First-principles data

Q: What does LC-ωPBE-D3(BJ)/SMD//B3LYP-D4 with no outer waters and a literature proton hydration energy give for the dissociation of [Zr(OH)5(H2O)]⁻ into [Zr(OH)6]²⁻ and H⁺ in water (remark: the same calculation in ωB97M-V/SMD missed its lab check; the method's mean absolute error on like measurements is 4.1 log units)?
A: The acidity constant pK_a at 25 °C is 15.8.

Task: estimate the r2SCAN-D4/SMD//B3LYP-D4 with no outer waters and a literature proton hydration energy result for the aqueous equilibrium [MoO(O2)2(OH)]⁻ ⇌ [MoO2(O2)2]²⁻ + H⁺ (ligand, in any protonation state: peroxide) (remark: the same calculation in ωB97M-V/SMD missed its lab check; the method's mean absolute error on like measurements is 4.0 log units).
Answer: acidity constant pK_a at 25 °C 12.4

Q: What does PBE0-D3(BJ)/SMD//B3LYP-D4 with no outer waters and a literature proton hydration energy give for the aqueous equilibrium [Zn(NH3)3(H2O)3]²⁺ ⇌ [Zn(NH3)3(OH)]⁺ + 2 H2O + H⁺ (remark: the same calculation in ωB97M-V/SMD missed its lab check; the method's mean absolute error on like measurements is 4.1 log units)?
A: The acidity constant pK_a at 25 °C is 5.5.

Q: What does ωB97M-V/C-PCM//B3LYP-D4 with no outer waters and a literature proton hydration energy give for the dissociation of [MoO3(C2H4NO2)(H2O)]⁻ into [MoO3(C2H4NO2)(OH)]²⁻ and H⁺ in water (ligand, in any protonation state: glycinate) (remark: the same calculation in ωB97M-V/SMD missed its lab check)?
A: The acidity constant pK_a at 25 °C is 12.3.